Computed values

A free-standing 3.02 nm thick (0001) film of MoP (space group P-6m2) (thickness 19 atomic layers, two P-terminated surfaces, T = 300 K, I ∥ [1-100]) was studied in RPBE on rescaled r2SCAN geometries (remark: not checked against measurements), where its ballistic conductance per unit width at E − E$_F$ = -0.2 eV equals 20.1 G₀/nm, its ballistic conductance per unit width at E − E$_F$ = -0.1 eV equals 20.1 G₀/nm, its ballistic conductance per unit width at E − E$_F$ = +0.1 eV equals 23.0 G₀/nm and its ballistic conductance per unit width at E − E$_F$ = +0.2 eV equals 21.7 G₀/nm. A free-standing 0.48 nm thick (111) film of Au (space group Fm-3m) (2 atomic layers, 300 K, current along [10-1]) was studied in PBEsol on rescaled r2SCAN geometries (remark: not checked against measurements), where its ballistic conductance per unit width G/W equals 6.19 G₀/nm, its ballistic electrical conductance divided by cross-section area equals 1.02 ×10¹⁵ S/m², its ballistic conductance per unit area relative to bulk equals 1.11 and its CRTA conductivity divided by the bulk value at identical τ equals 1.06.